r2SCAN on HSE06 geometries predicts that a bismuth dopant on an indium site in cubic In2O3 (charge +1, spin 1/2, on the In site with 6 O at a mean 2.19 Å, about C2 symmetry, nucleus: In with 6 O at 2.13 to 2.22 Å, 3.89 Å from the atom with the most spin, mean of 2 alike) has a quadrupolar coupling constant C_Q of ¹¹⁵In of -97.3 MHz and a spin density integrated over the atom's Voronoi cell of 0.002 electrons.